DFT results

Within DFT-HSE06, B1 Ge1 Li1 O4 [I-4] is found to have a theoretical electronic band gap of 6.8 eV.
Within DFT-HSE06, BaGeCl4 [C2/c] is found to have a theoretical electronic band gap of 4.4 eV.